Calculated properties

ωB97M-V//ωB97X-D3(BJ) gives gaseous HfCl3(OSiH3) (name: trichloro(siloxo)hafnium) a Cl 3p character of the vertically ionized orbital of 34 %, an O 2p character of the vertically ionized orbital of 33 %, a H 1s character of the vertically ionized orbital of 24 %, a Si 3p character of the vertically ionized orbital of 7 % and an RMS radius of the orbital vacated by vertical ionization of 2.6 Å.

ωB97M-V//ωB97X-D3(BJ) gives gaseous ZnCl2(thf) (name: dichloro(tetrahydrofuran)zinc) a Cl 3p character of the vertically ionized orbital of 95 % and an RMS radius of the orbital vacated by vertical ionization of 2.4 Å.

ωB97M-V//ωB97X-D3(BJ) gives gaseous SeCl3 (name: selenium trichloride) a Cl 3p character of the vertically ionized orbital of 52 %, a Se 4p character of the vertically ionized orbital of 43 % and an RMS radius of the orbital vacated by vertical ionization of 2.0 Å.

ωB97M-V//ωB97X-D3(BJ) predicts that gaseous GaH2Cl (name: chlorodihydridogallium) has a Cl 3p character of the vertically ionized orbital of 62 %, a H 1s character of the vertically ionized orbital of 32 %, a Ga 4p character of the vertically ionized orbital of 4 % and an RMS radius of the orbital vacated by vertical ionization of 1.9 Å.

ωB97M-V//ωB97X-D3(BJ) gives gaseous YCl3(PH3) (name: trichloro(phosphine)yttrium) a Cl 3p character of the vertically ionized orbital of 100 % and an RMS radius of the orbital vacated by vertical ionization of 2.6 Å.